| Crystal | Space group | Case | Method | Remark | Result | experimental value |
|---|---|---|---|---|---|---|
| Lu4Ba3O9 | No. 155 | - | r2SCAN | - | net magnetic moment μ 0.00 Bohr magnetons per atom | - |
| Be3Co | No. 123 | - | r2SCAN | - | compression modulus 157 GPa | - |
| Pb3Ca2O8 | No. 12 | - | r2SCAN | - | average volume per atom 15.3 Å3/atom | - |
| ZnBe4Te5 | I-4 | (120) surface | r²SCAN+rVV10 | - | ionization potential (IP) 5.50 eV | - |
| CdP4(100) slab | No. 14 | - | RPBE | - | E_ad of C using RPBE 3.86 eV | - |
| AlW(001) slab | No. 129 | - | PET-MAD, on structures that it relaxed and DFT didn't | on (001), next to Al and W | E_a(H2(g) dissociative adsorption, MLIP//MLIP) 0.93 eV; transition-state energy E_TS for dissociative adsorption of H2 (ML force field for both relaxation and energies) 0.93 eV; machine-learned force field (MLFF) energy of side-by-side H2 dissociation products at MLFF-optimized geometries -0.17 eV | - |
| Sn5As3O12F | No. 176 | - | r2SCAN | - | net magnetic moment μ 0.00 Bohr magnetons per atom | - |
| CaAlO4B | No. 37 | - | DD-RSH-CAM | - | computed DD-RSH-CAM E_g(min. direct) − E_g(fundamental) 0.00 eV | - |
| PbBeP2(112) slab | No. 122 | - | band alignment in G0W0 (on r²SCAN's bands) | from the mean of two faces 0.9 eV apart; about 0.4 eV more on a face of like energy; a learned potential puts a cut that couldn't be used 0.07 J/m² lower | IP (G0W0) 5.32 eV; G0W0 electron affinity of the most stable surface 4.52 eV | - |
| Al3ZrSc12 | No. 187 | - | r2SCAN | - | computed bandgap energy 0.00 eV | - |
| V2Mg3O8(130) slab | No. 64 | - | r2SCAN | - | specific surface energy 0.94 J/m^2 | - |
| orthorhombic perovskite RuSrO3 | - | - | r2SCAN | - | highest magnetic moment on any atom 1.13 μB; J_s 0.38 T; magnitude of the spin polarisation P at the Fermi energy 100 %; energy advantage of parallel spin alignment over the best alternative arrangement 81 meV per magnetic atom | ordered moment = 1.4 μB (perovskite, for Ru, neutron diffraction), saturation magnetisation = 0.2 T |
| TaZrN3 | No. 62 | start: HSE06 | G0W0@HSE06 | - | lowest direct QP gap from one-shot GW starting from HSE06 0.55 eV; minimum direct gap minus fundamental gap (G0W0 on HSE06) 0.00 eV | - |
| TaTiC2 | No. 123 | single fluorine impurity atom | r2SCAN | - | solution energy of F on the C site -3.73 eV; heat of solution of fluorine on the carbon sublattice at the solubility limit 0.70 eV; ΔV per F-for-C substitution 4.1 Å3 | - |
| MgHgSe2 | Pmn21 | - | r²SCAN+rVV10 | - | modulus of rigidity (G) 15 GPa; Young's modulus 40 GPa | - |
| WSn6La17O36 | No. 1 | - | r2SCAN | the magnetic order is undecided | highest magnetic moment on any atom 0.32 μB; J_s 0.01 T; energy advantage of parallel spin alignment over the best alternative arrangement 0.0 meV per magnetic atom | - |
| Al2Hg3Se6 | No. 146 | - | r2SCAN | - | ion-clamped dielectric constant (r²SCAN) 7.19 | - |
| W4Nb | No. 166 | - | RPBE | - | E_ad of O using RPBE -1.74 eV; ΔE_O* − ΔE_CO* from RPBE -0.06 eV | - |
| Nb2Li8O9 | No. 2 | - | HSE06 | - | enthalpy of formation -2.42 eV atom⁻¹ | - |
| SrPdIn2 | Cmcm | - | r²SCAN+rVV10 | - | computed bandgap energy 0.00 eV | - |
| Ir3Si5 | No. 14 | Ni at an interstitial site | the study of a defect (r²SCAN, against HSE06's band edges) | - | defect formation enthalpy at mid-gap E_F under the growth conditions most favourable to the defect 0.42 eV; midgap interstitial formation energy E_form relative to the elemental phase -0.26 eV | - |
| OsSrBa2O6 | No. 2 | - | r2SCAN | - | enthalpy of formation -2.45 eV atom⁻¹ | - |
| CaAs2O6 | No. 162 | - | r²SCAN+rVV10 | - | compression modulus 138 GPa | - |
| La4SbTe3 | I4/mmm | (100) surface | r2SCAN | on (100), next to La | r2SCAN activation energy for dissociation of adsorbed H2 1.18 eV; DFT-r2SCAN reaction barrier for H2 dissociation starting from the free molecule and clean surface 1.03 eV; DFT-r2SCAN energy of side-by-side H2 dissociation products 0.54 eV; E_TS for H2 dissociation in r2SCAN 1.03 eV | - |